Simulation summary

rMS-RPBEl run on NiZn3 in I4/mmm, tetragonal, on the lattice of NiAu3 finished: magnetic moment per atom = 0.0 μB per atom
optB86b-vdW run on NpGa3 in P4/mmm, tetragonal, +1.5% uniaxial strain along [110] (remark: not the ground state) finished: magnetic moment per atom = 0.0 μB per atom
GAM run on Sc3Cu4 in I4/mmm, tetragonal finished: magnetic moment per atom = 0.1 μB per atom
PBEsol run on Zr2Sn2FeCo in P42_12, tetragonal finished: magnetic moment per atom = 0.2 μB per atom
r2SCAN+D3(BJ) run on Hf3VS8 in R-3m (remark: doubtful) finished: magnetic moment per atom = 0.1 μB per atom
PBEsol run on NaSr2Fe2N3 in Cc finished: magnetic moment per atom = 0.0 μB per atom
BEEF-vdW run on VMo2PtTe8 in P2/m, monoclinic finished: magnetic moment per atom = 0.1 μB per atom
r2SCAN+rVV10 run on H4CuO2Cl2 in Pmna, orthorhombic finished: magnetic moment per atom = 0.1 μB per atom
r2SCAN run on FeCoPt2Ni2 in P-6m2, hexagonal, at 6 GPa finished: magnetic moment per atom = 1.2 μB per atom
HSE06 run on Co4Pd3Mn2 in C2/m, monoclinic finished: magnetic moment per atom = 1.9 μB per atom
PBEsol run on AgNiF4 in P2_1/c, monoclinic, spins 90° spiral finished: magnetic moment per atom = 0.0 μB per atom
r2SCAN run on Ti2WFe3 in P4/mmm (remark: doubtful) finished: magnetic moment per atom = 0.5 μB per atom
LDA run on RuCo3 in P4/mmm, tetragonal, on the lattice of MnCo3 finished: magnetic moment per atom = 1.1 μB per atom
r2SCAN run on CrCu5P in P4/mmm, tetragonal (remark: not the ground state) finished: magnetic moment per atom = 0.6 μB per atom
PBEsol run on ScMn2 in Fd-3m, on the lattice of HoMn2 (remark: doubtful) finished: magnetic moment per atom = 0.2 μB per atom
PBEsol run on Ni2CoCuIn2 in P3m1, trigonal finished: magnetic moment per atom = 0.1 μB per atom
PBEsol run on HfNi8 in I4/mmm, tetragonal finished: magnetic moment per atom = 0.2 μB per atom
GAM run on Ta4CrFe3 in I4/mmm finished: magnetic moment per atom = 0.4 μB per atom
r2SCAN run on La2NiAlO6 in R-3, spins alternating (10-11) planes finished: magnetic moment per atom = 0.0 μB per atom
r2SCAN run on MnFeZn2 in I4/mmm, at 3 GPa finished: magnetic moment per atom = 1.4 μB per atom
rVV10 run on ReF6 in R-3, at 4 GPa finished: magnetic moment per atom = 0.1 μB per atom
MS-B86bl run on CoPd4Al5 in P4/mmm finished: magnetic moment per atom = 0.1 μB per atom
LDA+U run on CdCrSi4O10 in P4/ncc, tetragonal finished: magnetic moment per atom = 0.2 μB per atom
mBEEF run on Pb2ErSbO6 in Fm-3m, cubic finished: magnetic moment per atom = 0.3 μB per atom